Task: estimate the r²SCAN result for CdAl2B28 in P1.
Answer: energy offset between the first and second valence bands 0.02 eV

Q: What does r²SCAN+rVV10 give for C$_9$H$_6$O$_7$Sr in P$\bar{1}$?
A: The energy offset between the first and second valence bands is 0.00 eV.